DFT results

- free-standing slab model of the anatase (I41/amd) TiO2 (112) surface containing 6 cation layers, εxx = εyy = -2%, clean slab: r2SCAN+rVV10 (remark: not checked against measurements) in-plane stress along the cell's 5.23 Å edge (of the equally strained bulk crystal, positive if tensile) -5.52 GPa, in-plane stress perpendicular to the cell's 5.23 Å edge (of the equally strained bulk crystal, positive if tensile) -4.23 GPa, in-plane shear stress magnitude along the cell's 5.23 Å edge (of the equally strained bulk crystal) 0.01 GPa, surface stress along the cell's 5.23 Å edge (positive if tensile) -0.70 N/m, surface stress perpendicular to the cell's 5.23 Å edge (positive if tensile) -0.58 N/m, magnitude of the shear surface stress along the cell's 5.23 Å edge 0.00 N/m